Simulation summary

When MnAl$_2$I$_2$Cl$_6$ (C2/m, No. 12) is calculated with r²SCAN+U+rVV10, the mean Bader charge on manganese atoms is 1.39 e, the mean Bader charge on aluminum atoms is 2.40 e, the mean Bader charge on iodine atoms is -0.68 e and the mean Bader charge on chlorine atoms is -0.81 e. We ran DFT (r2SCAN) on Ta$_{14}$NbRu (Cmmm, No. 65) and found that its compression modulus is 208 GPa. When Cu$_4$Zn$_3$Al (I4/mmm, No. 139) is calculated with DFT (r2SCAN), the DOS(E$_F$) is 0.21 per eV per atom. When CsRb3Tl2Br6 (C2/m) is calculated with r²SCAN+rVV10, the occupation n_5p per Cs atom is 6.0, the VBM-referenced center of mass of the occupied Cs 5p partial DOS is -6.72 eV, the occupation n_4p per Rb atom is 6.0, the VBM-referenced center of mass of the occupied Rb 4p partial DOS is -9.33 eV, the occupation n_6s per Tl atom is 2.0 and the VBM-referenced center of mass of the occupied Tl 6s partial DOS is -3.22 eV. We ran r²SCAN+rVV10 on CaIn$_3$Bi$_2$ (C2/c, No. 15) and found that its perceptual lightness L* is 89, its color coordinate a* is 0.00, its color parameter b* is 2 and its colour coordinate C* (CIELAB) is 2. When MgAgGa$_4$ (F$\bar{4}$3m, No. 216) is calculated with DFT (r2SCAN), the occupation n_4d per Ag atom is 9.8, the mean energy of the filled silver 4d states measured from the Fermi level is -4.92 eV, the occupation n_4s per Ga atom is 1.2, the mean energy of the filled gallium 4s states measured from the Fermi level is -5.95 eV, the occupation n_4p per Ga atom is 2.3 and the mean energy of the filled gallium 4p states measured from the Fermi level is -4.25 eV. We ran DFT (r2SCAN) on Hf$_4$C$_2$TeS (P$\bar{6}$m2, No. 187) and found that its rigidity modulus is 116 GPa, its Young's modulus is 281 GPa, its transverse contraction ratio is 0.21, its ρ$_{calc}$ is 11.5 g/cm^3, its bulk modulus under hydrostatic loading is 164 GPa and its universal anisotropy factor A$_U$ is 0.04. When La2PdO4 (P4/ncc) is calculated with r²SCAN shifted to the HSE06 gap, the direct absorption onset at α = 1 μm⁻¹ is 3.51 eV, the calculated absorption onset relative to the band gap is 0.25 eV, the direct absorption onset at α = 10 μm⁻¹ is 3.98 eV, the linear absorption coefficient (direct transitions, 589 nm) is 0.00 per μm and the ideal solar cell efficiency η (thickness L = 0.5 μm, direct absorption) is 1.2 %. When C$_{10}$H$_{12}$AgAsF$_6$N$_4$ (C2/c, No. 15) is calculated with r²SCAN+rVV10, the shortest N–H bond length is 1.01 Å, the shortest C–H bond length is 1.08 Å, the shortest C–N bond length is 1.35 Å, the shortest As–F bond length is 1.73 Å and the shortest Ag–N bond length is 2.13 Å. When Cs2MgTiS4 (Fddd) is calculated with r²SCAN+rVV10, the shortest Ti–S bond length is 2.27 Å, the shortest Mg–S bond length is 2.42 Å and the shortest Cs–S bond length is 3.63 Å. When ThPa$_2$Pu$_3$P$_6$ (C2/m, No. 12) is calculated with DFT (r2SCAN), the mean atomic volume is 23.3 Å^3/atom. When Sc3IrAu2 (P4/mmm) is calculated with DFT (r2SCAN), the density of states at the Fermi level with spin-orbit coupling is 0.58 per eV per atom. We ran DFT (r2SCAN) on Er$_2$WO$_6$ (P2/c, No. 13) and found that its ΔH$_f$ is -3.37 eV/atom. When Mg$_9$InGa$_2$ (P4/mmm, No. 123) is calculated with DFT (r2SCAN), the occupation n_5s per In atom is 1.7, the mean energy of the filled indium 5s states measured from the Fermi level is -5.62 eV, the occupation n_5p per In atom is 3.5, the mean energy of the filled indium 5p states measured from the Fermi level is -2.53 eV, the occupation n_4s per Ga atom is 1.7 and the mean energy of the filled gallium 4s states measured from the Fermi level is -6.07 eV. We ran DFT (r2SCAN) on Sr$_2$Ir$_5$Zn$_{12}$ (R$\bar{3}$m, No. 166) and found that its net spin moment is 0.04 μB per atom. When Ba$_3$Ti$_2$MoO$_9$ (C2/m, No. 12) is calculated with r²SCAN+U shifted to the HSE06 gap, the calculated absorption onset relative to the band gap is 1.38 eV, the direct absorption onset at α = 10 μm⁻¹ is 2.22 eV, the linear absorption coefficient (direct transitions, 589 nm) is 0.26 per μm and the ideal solar cell efficiency η (thickness L = 0.5 μm, direct absorption) is 5.8 %.